{"compound": "Sr2NiGa", "space_group": "Amm2, #38", "method": "DFT (r2SCAN)", "magnetic moment [μB/atom]": 0.0}
{"compound": "Hf5Si4", "space_group": "P41212, #92", "system": "compare: mixture", "method": "BEEF-vdW against the same mixture relaxed again", "formation energy from competing phases (BEEF-vdW) [meV atom⁻¹]": 8}
{"compound": "Zr2SbP", "space_group": "P63/mmc", "system": "(10-12) surface", "method": "DFT (r2SCAN)", "vacuum work function [eV]": 3.3}
{"compound": "Ca2InPN4", "space_group": "Pmn21, #31", "method": "DFT (r2SCAN)", "formation energy per atom [eV atom⁻¹]": -0.9}